amorphous InGaZnO4, In atom (neighbours O at 1.98, 2.26, 2.35, 2.39 and 2.51 Å; H at 1.79 Å; nearest metal Ga at 3.10 Å; 1.79 Å from the defect) at an O vacancy holding two H (charge +2; as one H on metal and a hydroxyl; the missing O was bonded to 3 In and 1 Zn; nearest metals In at 2.0 Å, In at 2.3 Å, In at 2.4 Å, Zn at 2.4 Å and Zn at 3.0 Å)
functional: LAK on r2SCAN geometries
remark: such values missed their lab check, which had only other elements; a learned potential made the glass
¹¹⁵In NQCC (C_Q): -523 MHz
EFG asymmetry parameter η: 0.28